(001)-oriented polar orthorhombic Hf0.5Zr0.5O2 (space group Pca2_1) between short-circuited (110)-oriented tungsten electrodes, 8 cation planes thick, ordered alloy, bcc W strained to fit the film, abrupt single-domain model, polarization counted from cubic fluorite, with 1/2 O removed and 1/2 F added for each outermost cation at its top interface, polarized away from the top interface; PBEsol on r2SCAN+rVV10 geometries (remark: not checked against measurements; includes any change in the interface's reconstruction); energy change from the stoichiometric interface (relative to O2 and F2 at 0 K, uncorrected): 0.63 eV per O replaced
(111)-oriented polar orthorhombic Hf0.5Zr0.5O2 (space group Pca2_1) between short-circuited (0001)-oriented ruthenium electrodes, 6 cation planes thick, ordered alloy, hcp Ru strained to fit the film, abrupt single-domain model, polarization counted from cubic fluorite, with 1/2 O removed and 1/2 F added for each outermost cation at its top interface, polarized away from the top interface; PBEsol on r2SCAN+rVV10 geometries (remark: not checked against measurements; includes any change in the interface's reconstruction); energy change from the stoichiometric interface (relative to O2 and F2 at 0 K, uncorrected): 0.06 eV per O replaced